Calculated properties

r2SCAN predicts that AsBaO₈PZr (No. 8) (ε_biax = -0.8% in the (001) plane) has a mean electronic relative permittivity of 3.007 and a long-wavelength refractive index (mean over directions) of 1.734.